DFT results

Task: estimate the HSE06+D3(BJ) result for a sheet of Bi2 Sb4 Se1 Te8 (C2/m, monoclinic) (2-layer slab).
Answer: ionization energy 5.09 eV

Q: What does HSE give for the (100) surface of BaI4 (P-1) (23.0 Å film)?
A: The ionization energy is 6.64 eV.

Q: What does vdW-DF2 give for the (100) surface of Zn4O3S (I-42m) (7.2 Å film)?
A: The ionization energy is 5.16 eV.

Q: What does HSE03 give for the (010) surface of GeSi5 (P21/m) (3.9 Å film, hydrogen-capped)?
A: The ionization energy is 5.40 eV.

Task: estimate the r²SCAN result for C2 Sb1 Sc4 Te1 (112̄0) (P6̄m2, hexagonal) (film thickness 6.9 Å).
Answer: ionization energy 4.20 eV

Task: estimate the GGA-PBEsol result for chalcopyrite BeGeAs₂ (110) (film thickness 11.4 Å).
Answer: ionization energy 4.99 eV

Task: estimate the HSE result for As4 Ga2 In3 Sb1 (010) (Cm, monoclinic) (film thickness 4.2 Å).
Answer: ionization energy 5.47 eV

Task: estimate the rev-vdW-DF2 result for a sheet of In3GaTeSe3 (Pm) (1 layer) (remark: doubtful).
Answer: ionization energy 5.84 eV

Q: What does HSE give for a (100) film of Be1 Te3 Zn2 (film thickness ~8 Å, {110}-oriented with respect to the parent cubic axes, S in place of the outermost Te)?
A: The ionization energy is 5.91 eV.

Task: estimate the BLYP+D3 result for Al4 As3 In1 Sb2 (010) (Cm, monoclinic) (film thickness 4.2 Å).
Answer: ionization energy 4.90 eV

Task: estimate the TASK result for H2 I1 Na3 (100) (Immm, orthorhombic) (film thickness 8.6 Å).
Answer: ionization energy 5.09 eV

Task: estimate the PBEsol+D3 result for Cs2 Se4 Sn2 Sr1 (010) (C2/m, monoclinic) (film thickness 4.2 Å) (remark: doubtful: the cells may differ in a second way, such as a distortion that only some of them made, so their differences needn't come from the stated change).
Answer: ionization energy 4.27 eV

Task: estimate the HSE result for the (11-20) surface of FrK2H3 (P-3m1) (4.1 Å film).
Answer: ionization energy 4.02 eV

Q: What does rMS-RPBEl give for vacancy-ordered double perovskite Cs₂HfBr₆ (111) (Fm3̄m, cubic) (film thickness 18.7 Å)?
A: The ionization energy is 6.29 eV.

Task: estimate the GGA-PBEsol result for a sheet of Se1 Sn1.
Answer: ionization energy 4.13 eV

Task: estimate the HISS result for fluorite-type RaF₂ (311) (film thickness 9.5 Å).
Answer: ionization energy 7.96 eV

Q: What does SOGGA give for a sheet of Co1 F2 O6 S2 (P3̄, trigonal) (layer count 1)?
A: The ionization energy is 5.83 eV.

Q: What does HSE give for Bi1 Ge1 Na1 Te3 (112̄0) (P3m1, trigonal) (film thickness 10.8 Å)?
A: The ionization energy is 5.00 eV.

Task: estimate the SCAN result for tetragonal AgInSe₂ (110) (film thickness 8.6 Å).
Answer: ionization energy 5.88 eV

Q: What does r²SCAN give for Ca1 F6 Ti1 (100) (C2/m, monoclinic) (film thickness 8.2 Å)?
A: The ionization energy is 10.01 eV.

Q: What does DFT-LDA give for Ge1 N2 Zn1 (112̄0) (R3m, rhombohedral) (film thickness 9.6 Å)?
A: The ionization energy is 5.61 eV.

Q: What does DFT-LDA give for a sheet of HfZrTi2S8 (C2/m) (1 layer)?
A: The ionization energy is 6.22 eV.

Task: estimate the DFT-LDA result for Be1 F3 Rb1 (001) (P2₁2₁2₁, orthorhombic) (film thickness 18.8 Å).
Answer: ionization energy 7.17 eV

Q: What does rev-vdW-DF2 give for a sheet of SnPtS2Se2 (C2/m) (2 layers)?
A: The ionization energy is 5.82 eV.